Simulation summary

Formula & Symmetry & measured & Theory & Theoretical band gap [eV] \\
\hline
platinum monogermanide & P4/nmm & PtGe (B31, Pnma): band gap = 0 eV (a metal, no gap) & HSE12s & 0.00 \\
wurtzite cadmium oxide & P6$_3$mc & CdO (Fm-3m): optical gap = 2.3 eV & HISS & 1.88 \\